Computed values

[DFT (r2SCAN)] Rh3RuCa2Si4 (space group P-4m2), Rh_i[0] defect, 30-atom cell: density of states N(E) averaged over approximately EF ± 0.4 eV = 0.366 states/eV per atom
[hybrid DFT (HSE06)] Al4TaTi (space group I-4m2), V_Al[0] defect (next to 8 Al and 4 Ta), 24-atom cell, from the pure elements (remark: doubtful: it includes the strain energy of another functional's geometry): formation enthalpy = 1.64 eV
[BEEF-vdW] Ni2AgSn4 (space group R-3m), (10-11) surface, 10.9 Å film: WF = 4.46 eV
[hybrid DFT (HSE06)] Al2AuBaGe (space group I4mm), V_Ba[0] defect, 25-atom cell, from the pure elements (remark: doubtful: it includes the strain energy of another functional's geometry): formation enthalpy = 3.34 eV
[mTASK] Te2As2Se (space group R-3m), isolated sheet, 3 layers: calculated energy gap = 0.98 eV; vs measured: bulk Te2As2Se (amorphous): optical gap 1.2 eV (absorption gap extrapolated to 0 K)
[r2SCAN+D3(BJ)] TiZr2Te6 (space group C2/m): density of states N(E) averaged over approximately EF ± 0.2 eV = 0.287 states/eV per atom
[MACE-MPA-0 (machine-learned potential)] AlGa2NAs2 (space group Cm): lowest zone-centre optic mode frequency (negative when imaginary) = 82.15 1/cm
[HSE06+D3(BJ)] PdLi2Br6 (space group P-31m), V_Br[0] defect, 27-atom cell, from the pure elements (remark: doubtful: it includes the strain energy of another functional's geometry): formation enthalpy = 1.20 eV
[DFT (r2SCAN)] Ba2CaNbO6 (space group C2/m): ΔHf = -3.03 eV/atom
[DFT (PBEsol)] In2Ga3BAs6 (space group Pmm2), neutral Ga-on-In antisite (site 1 of 2), 24-atom cell: calculated HOMO-LUMO energy gap ΔEHL = 0.017 eV
[DFT (r2SCAN)] ZrHf3C2S2 (space group P3m1), S_C[0] defect (next to 3 Hf and 3 Zr), 32-atom cell: density of states N(E) averaged over approximately EF ± 0.4 eV = 0.273 states/eV per atom
[rVV10] NbCl3I (space group C2/m), Se_Cl defect (2-fold site), 1 in 18 (remark: doubtful): net μ_spin per cell = 1 μ_B, largest local spin magnetic moment μ_spin = 0.399 μ_B
[DFT (r2SCAN)] Hf3Ta2Ge3 (space group P63/mcm), As substituting for Ge, 1 in 12: ΔE_sub = -0.11 eV
[DFT (r2SCAN)] Rh5NbMg4 (space group P4/mmm), (101) facet, 12.2 Å film: specific surface energy = 2.01 J m⁻²
[TASK] BiSBr (space group P21/m), sheet, 3 layers: ionisation energy = 6.85 eV
[hybrid DFT (HSE06)] ScSbO3 (space group R3m): length of lattice vector a = 5.845 Å, c lattice constant = 7.510 Å, calculated density = 4.814 g/cm³, avg. NN distance rNN = 2.001 Å, mean Sb–neighbor distance (3 nearest neighbors) = 1.995 Å